Task: estimate the DD-RSH-CAM result for CdSiN2 (I-42d) (-1.2% biaxial strain in the (001) plane).
Answer: computed smallest direct gap 4.210 eV

Task: estimate the HSE06 hybrid DFT result for BeCdGe2Sb4 (I-4).
Answer: computed smallest direct gap 0.589 eV and directionally averaged hole effective mass (harmonic mean) 0.100 m_e

Q: What does GAM give for VO2F (Imma)?
A: The computed smallest direct gap is 0.298 eV.

Q: What does rMGGAC give for AlBAs2 (P-4m2) (biaxial ε∥ = -3%, (100) plane)?
A: The computed smallest direct gap is 0.655 eV.